Computed values

PET-OMat-S (machine-learned potential) run on InAl2Sb2As (I-4m2) (remark: without LO-TO splitting) finished: highest zone-center phonon = 324 cm⁻¹